DFT results

r²SCAN predicts that cleavage on the (01-12) plane of Sb (space group R-3m) (A7 structure, cut between atomic planes 2.92 Å apart) has a tensile stress across the cleavage plane when rigidly opened by 1.05 Å of 4.94 GPa, a tensile stress across the cleavage plane when rigidly opened by 1.4 Å of 3.18 GPa, a tensile stress across the cleavage plane when rigidly opened by 1.9 Å of 1.53 GPa, a tensile stress across the cleavage plane when rigidly opened by 2.6 Å of 0.52 GPa and a tensile stress across the cleavage plane when rigidly opened by 3.6 Å of 0.07 GPa.